DFT results

formula & system & method & remark & non-dissociative adsorption energy (negative if bound) [eV] \\
\hline
hydroxylated monoclinic HfO$_2$(-111) slab with a terminal OH density of 2.3 nm⁻² and a bridging OH density of 2.3 nm⁻² & tetrakis(ethylmethylamido)hafnium adsorbed, cell footprint 1.31 nm² & optB88-vdW//r²SCAN+rVV10 & not checked against measurements & -2.26 \\
bare W(110) & Mo(CO)6 adsorbed on a full inhibitor layer of (dimethylamino)dimethyl(octyl)silane (bound by SiMe2(nOct)(NMe2) → SiC11H26N* + CH3*; 1.3 per nm²), 1.48 nm² cell & rev-vdW-DF2//r²SCAN+rVV10 & not checked against measurements; it binds more strongly between the inhibitors & -0.56 \\